First-principles data

HSE06 on r²SCAN geometries (VASP) gives Mn on Ga's site at the extrinsic stacking fault on (111) in GaAs (space group F$\bar{4}$3m) (charge state -1, relative to its bulk site on the lower-energy side of the polar fault) (remark: not checked against measurements; uncertain by about 0.005 eV from the potential step across the fault) a relative energy of the site in a cubic-stacked layer 1.2 Å from the fault centre towards the anion-terminated face of -0.004 eV, a site energy at 2.0 Å from the fault center toward the cation face (hexagonal stacking) of -0.017 eV and a segregation energy E$_{seg}$ (negative if favourable) in locally hexagonal stacking, 4.5 Å from the fault centre on the anion-face side of -0.020 eV.

PBEsol on rescaled r²SCAN geometries (VASP) predicts that Ge on Si's site at the coherent twin boundary on (111) in Si (space group Fd$\bar{3}$m) (net charge 0, measured from its energy on the bulk site) (remark: not checked against measurements) has an E$_{seg}$ (hexagonal stacking, 1.2 Å from the fault midplane) of -0.013 eV and an E$_{seg}$ (cubic stacking, 2.0 Å from the fault midplane) of 0.005 eV.

HSE06 on r²SCAN geometries (VASP) predicts that interstitial Li at the antiphase boundary on (110) in GaP (space group F$\bar{4}$3m) (after sliding along the fault plane away from the ideal configuration, defect charge +1, its most favorable bulk site taken as zero) (remark: not checked against measurements) has a site energy at 1.1 Å from the fault center with 3 P and 1 Ga neighbors of 0.139 eV and a relative energy of the site adjacent to 4 phosphorus atoms at a distance of 4.8 Å from the middle of the fault of -0.011 eV.

r²SCAN (VASP) gives Si on C's site at the intrinsic stacking fault on (111) in SiC (space group F-43m) (charge 0, relative to its site in the bulk) (remark: not checked against measurements) a segregation energy E$_{seg}$ (negative if favourable) in locally hexagonal stacking, 0.3 Å from the fault centre on the anion-face side of -0.014 eV, a site energy at 2.2 Å from the fault center toward the cation face (hexagonal stacking) of 0.006 eV, a relative energy of the site in a cubic-stacked layer 2.8 Å from the fault centre towards the anion-terminated face of -0.023 eV, a segregation energy in a cubic-stacked layer 4.7 Å from the fault centre towards the cation face of 0.004 eV and a segregation energy in a cubic-stacked layer 12.3 Å from the fault centre towards the cation face of 0.000 eV.